* monoclinic manganese palladium telluride MnPd₃Te₈ (space group C2/m): r²SCAN+rVV10 (remark: the magnetic order is undecided) magnetic moment per atom 0.00 μB per atom
* cubic Mn₇Ni₁₇Sn₈ intermetallic (space group Fm3̄m): DFT-r2SCAN magnetic moment per atom 0.99 μB per atom
* triclinic Be₃Cd₂Se₄S (space group P1): r²SCAN+rVV10 magnetic moment per atom 0.00 μB per atom
* rhombohedral Al₁₀Mg₃Y₆Gd₆Si₆O₄₈ (space group R3̄): DFT-r2SCAN (remark: the magnetic order is undecided) magnetic moment per atom 0.00 μB per atom